Simulation summary

At the r2SCAN+rVV10 level, a W substitutional on Bi (W_Bi) in Cu2InBi2Se2O4 [I4/mmm] (substituted fraction x = 1/8) shows a lattice parameter along the a axis of 3.825 Å, a lattice parameter c of 24.09 Å, an avg. dopant–NN distance (4 neighbors) of 1.880 Å and a change in average atomic volume of -1.016 %.
At the DFT (PBEsol) level, a W substitutional on Ta (W_Ta) (site 1 of 3) in a sheet of Ta5S8 (substituted fraction x = 1/10) shows a theoretical gap between the highest occupied and lowest unoccupied levels of 0.000 eV.
At the DFT (r2SCAN) level, L10 NiCu shows a lattice parameter along the a axis of 2.472 Å and a lattice parameter c of 3.568 Å.
At the HSEsol level, CaZr3N4 [P6_3/mmc] shows a N(E) within ~0.4 eV of E_F of 0.218 states/eV per atom.